Simulation summary

r2SCAN+D3(BJ) run on RuCu2O5 [C2/m], point defect Ru_Cu^{×} (4-fold site), relative to the pure elements, supercell of 32 atoms finished: E_f = -0.65 eV
SevenNet-0 (machine-learned potential) run on La2ZrRh4Sb3 [P-4m2], point defect V_La^{×}, relative to the pure elements, supercell of 30 atoms finished: E_f = 3.38 eV
vdW-DF2 run on LiScNiSi [F-43m], point defect V_Ni^{×}, relative to the pure elements, supercell of 32 atoms finished: E_f = 1.63 eV
hybrid DFT (HSE06) run on Sc5Ir3 [P63/mcm], point defect Sc_Ir^{×}, Sc-rich limit, 32-atom supercell (remark: doubtful: it includes the strain energy of another functional's geometry) finished: E_f = 1.12 eV
DFT-PBEsol run on ScNi7 [P-6m2], point defect V_Ni^{×} (site 1 of 3), Sc-rich limit, 24-atom supercell finished: E_f = 2.13 eV
MACE-MPA-0 (machine-learned potential) run on BaGa [I4/mmm], point defect V_Ba^{×} (12-fold site), Ba-rich limit, 64-atom supercell finished: E_f = 1.29 eV
hybrid DFT (HSE06) run on Ti2MoPd [Fm-3m], point defect N_i^{×}, relative to the pure elements, supercell of 32 atoms (remark: doubtful: it includes the strain energy of another functional's geometry) finished: E_f = -0.43 eV
r2SCAN+rVV10 run on GaAl2N2P [P1], point defect V_Al^{×} (site 2 of 4), relative to the pure elements, supercell of 24 atoms (remark: doubtful: it includes the strain energy of another functional's geometry) finished: E_f = 3.84 eV
hybrid DFT (HSE06) run on W2SeTe3 [P-3m1], neutral W-on-Te antisite (site 1 of 3), 48-atom cell, from the pure elements (remark: doubtful: it includes the strain energy of another functional's geometry) finished: E_f = 5.18 eV
DFT (r2SCAN) run on Sn3Si5 [P3m1], neutral Sn vacancy (next to 1 Si and 3 Sn), 32-atom cell, Sn-rich finished: E_f = 0.24 eV
SevenNet-0+D3(BJ) (machine-learned potential) run on Rb4PbBr6 [R-3c], point defect V_Rb^{×} (6-fold site), relative to the pure elements, supercell of 44 atoms finished: E_f = 3.15 eV
DFT (r2SCAN) run on NaAgO [Cmme], point defect Ag_i^{×}, relative to the pure elements, supercell of 24 atoms finished: E_f = 3.03 eV